First-principles data

Q: What does PBE give for the AlAs₂Ga(100) surface (Pmn2₁) (d_slab = 8.1 Å)?
A: The theoretical band-gap energy is 1.6 eV.

Task: estimate the PBE result for AlGaN₅Sc₃ (Imm2).
Answer: harmonic mean of the directional hole effective masses 0.444 m₀ and highest zone-center phonon frequency of the computed cell 664.4 cm-1